r2SCAN+rVV10 gives the reaction Mo(CO)6 → MoC6O6* (in which the surface's Si-O bond parts) on dried amorphous SiO2, with strained, exposed Si and 1.4 free OH per nm² (1.45 nm² cell) (remark: one patch of a glass that a learned potential made; the slab has a lower form) a net Bader charge of the reacting Si atom at the TS of 3.34 e and a net Bader charge of the reacting C atom at the TS of 0.89 e.